tetragonal platinum thorium selenide (Pt$_{2}$ThSe$_{4}$) [P4$_{2}$/mmc] by r2SCAN meta-GGA → density 9.09 g/cm³, ΔE vs. competing phases 21 meV per atom, cohesive energy per atom 4.99 eV per atom